compound; case; functional; remark; minimum Ru–Ru bond length [Å]; length of the longest ruthenium–ruthenium bond [Å]; Ru–Br(ads) bond length [Å]
Ru(0001) with a quarter monolayer of atomic oxygen adsorbed at hcp hollows in a (2×2) arrangement; "surface Ru atom (bonded to 9 Ru, and to Br of the adsorbate; 1.2 Å below the adsorbate-free surface's top heavy atom) beside intact adsorbed HBr, at a coverage of 0.99/nm²"; r2SCAN+rVV10; at best metastable, as a reacted form is lower; 2.58; 2.72; 2.65